Simulation summary

According to r2SCAN+U+rVV10, the (101) triclinic CrNaF6 surface (space group P-1) has a γ_surf of 0.20 J m⁻².
At the r2SCAN level, the (10-10) hexagonal SnNbZr2YC3 surface (space group P63mc) shows a γ_surf of 1.70 J m⁻².
At the r2SCAN level, the (10-13) hexagonal Cu3Ni9Ge4P2 surface (space group P-62m) (spin polarisation off) shows a γ_surf of 1.15 J m⁻².
According to r2SCAN, the (11-1) monoclinic Sn3Pt2Pb3O16 surface (space group P2) (remark: may be polar) has a γ_surf of 1.32 J m⁻².